Simulation summary

r²SCAN gives Mg2Ir2Al (P4/mbm) a real part of the relative permittivity at 633 nm of 12 and an imaginary part of the dielectric function at 633 nm of 20.